Simulation summary

Q: What does r²SCAN on HSE06 geometries give for a Fe_i center in baddeleyite-type HfO2 (charge +1, spin 3/2, about Ci symmetry, nucleus: Fe with 4 O at 2.01 to 2.04 Å and 2 Hf at 2.48 Å, part of the defect and with the most spin)?
A: The spin density integrated over the atom's Voronoi cell is 2.891 electrons.

Q: What does r²SCAN give for wz-AlN with a cation-site Sc concentration of 50% ((0001) film, biaxial strain ε = -1%, one quasi-random cation arrangement in an Al24Sc24N48 cell) (remark: not checked against measurements)?
A: The piezoelectrically stiffened longitudinal sound velocity along the c axis is 7.97 km/s.

Task: estimate the ωB97M(2) with measured sublimation enthalpies result for the overall reaction MoO2F2(g) + 3 H2(g) → Mo(s) + 2 H2O(g) + 2 HF(g) (remark: the same calculation in ωB97M-V missed its lab check).
Answer: reaction enthalpy ΔH at T = 298 K -0.32 eV

Task: estimate the r²SCAN+rVV10//rev-vdW-DF2 result for SiFI3 adsorbed on Si-terminated CoSi2(111) (remark: the same calculation in rev-vdW-DF2 missed its lab check).
Answer: E_ads (negative if bound) -0.66 eV and formation energy w.r.t. HF(g) + SiH4(g) + HI(g) + H2(g) -3.99 eV

Task: estimate the transition-state theory on HSE06-D3(BJ)//r²SCAN+rVV10 result for the reaction O-H* + MoCl5 → O-MoCl4* + HCl at a full inhibitor layer of aniline (bound by aniline + OH* → C6H6N* + H2O; 4.5 per nm²) on OH-terminated amorphous Al2O3 (7.2 OH nm⁻²) (in-plane cell area 1.11 nm², pressure of the gas 10 Pa) (remark: not checked against measurements; from a constrained structure, not a true saddle; its electronic state is in doubt; one patch of a glass that a learned potential made; the slab has a lower form; with estimated vibrations).
Answer: log10 of the rate constant from the adsorbed state in s⁻¹ at 400 °C -17.6

Q: What does r²SCAN give for a nearest-neighbor N_O–Va_O pair in sinoite (Si2N2O) (charge +1, atom: N with 3 Si at 1.65 to 1.76 Å, 2.7 Å from the defect)?
A: The ground-state q_Bader(N) is -2.29 e and the shift in the QTAIM atomic charge of N from its value in the defect-free crystal is 0.02 e.

Q: What does HSE06 on r²SCAN geometries give for an In atom (bonded to 5 O; 3.47 Å from the defect) at interstitial H (charge -1; as H on metal; nearest metals Ga at 1.6 Å, Zn at 2.0 Å, Ga at 2.6 Å, Zn at 3.1 Å and In at 3.2 Å) in low-density amorphous InGaZnO4 (5.53 g/cm³) (remark: such values missed their lab check, which had only other elements; a learned potential made the glass; usually not the lowest form at this charge)?
A: The ¹¹⁵In nuclear quadrupole coupling constant (C_Q) is -225 MHz.

Task: estimate the r²SCAN+rVV10 result for the reaction RuCpEt(CO)2 → Ru(C5H5)Et(CO)* + CO (RuCpEt(CO)2 = dicarbonyl(cyclopentadienyl)(ethyl)ruthenium) on Cu2O(100) with 5.6 bridging OH per nm² (a model of copper's native oxide) (1.43 nm² cell) (remark: not checked against measurements).
Answer: reaction energy before product desorption, relative to the separated reactants 0.37 eV, energy of the separated products relative to the separated reactants 0.82 eV and gaseous product desorption energy 0.45 eV

Task: estimate the scalar-relativistic r²SCAN result for an isolated system of one neutral lithium atom and one neutral gallium atom (lowest-energy state found, with respect to the isolated atoms) (remark: not checked against measurements).
Answer: interatomic potential energy U(r) at r = 0.3 Å 770.6 eV, interatomic potential energy U(r) at r = 0.35 Å 530.9 eV, interatomic potential energy U(r) at r = 0.4 Å 382.6 eV, interatomic potential energy U(r) at r = 0.45 Å 284.7 eV, interatomic potential energy U(r) at r = 0.5 Å 215.8 eV and interatomic potential energy U(r) at r = 0.6 Å 126.5 eV

Task: estimate the r²SCAN+rVV10 result for a Hf atom (in Cl3Hf; bonded to 3 Cl, and to 3 O of the surface) of the adsorbed product of the step O-H* + HfCl4 → O-HfCl3* + HCl on hydroxylated hexagonal La2O3(0001), with 10.0 OH per nm² (coverage 0.83 per nm²) (remark: one of several forms of this termination; the surface is metastable, as it has a lower form; the product may have lower forms).
Answer: distance from Hf to its nearest bonded Cl neighbour 2.46 Å, largest bond length d(Hf–Cl) 2.50 Å, min. Hf-O bond length (to surface) 1.95 Å, length of the longest bond from hafnium to surface oxygen 2.17 Å and height z (z = 0 at the top heavy atom of the adsorbate-free surface) 0.9 Å

Q: What does r²SCAN+rVV10 give for h-BN-like GaN with 6.25% B substitution on the cation sublattice, layers constrained to be planar (zero pressure, one Ga45B3N48 SQS)?
A: The effective coordination number (ECN) of Ga is 3.4, the average bond length of Ga is 1.913 Å, the effective coordination number (ECN) of B is 3.0, the average bond length of B is 1.513 Å, the effective coordination number (ECN) of N is 3.0 and the average bond length of N is 1.839 Å.

Task: estimate the rev-vdW-DF2//r²SCAN+rVV10 result for the reaction O-H* + O-Si(OEt)3* → (O)2Si(OEt)2* + EtOH (later ligand exchange; following O-H* + Si(OEt)4 → O-Si(OEt)3* + EtOH; the grafted Si is bonded to one O of the surface) on amorphous SiO2 with a surface OH concentration of 4.1 per nm² (1.45 nm² supercell) (remark: r2SCAN+rVV10 missed its lab check on barriers; one patch of a glass that a learned potential made).
Answer: activation energy E_a 1.18 eV and E_b,rev referenced to the adsorbed products 0.57 eV